DFT results

Q: What does PBEsol give for Ag<sub>2</sub>ZnSnSe<sub>3</sub>S in Cm, no. 8?
A: The lowest optical phonon at the zone centre (negative if imaginary) is 34.23 cm⁻¹.

Task: estimate the r²SCAN result for B<sub>2</sub>PAs in P-4m2, no. 115 (+3% [100]/[001] shear strain).
Answer: lowest optical phonon at the zone centre (negative if imaginary) 260.9 cm⁻¹, mean lattice thermal conductivity at 300 K 388.5 W/(m K), lattice thermal conductivity across the c axis at 300 K 420.1 W/(m K), lattice thermal conductivity along the c axis at 300 K 325.4 W/(m K) and mean lattice thermal conductivity at 300 K with a single isotope of each element 414.6 W/(m K)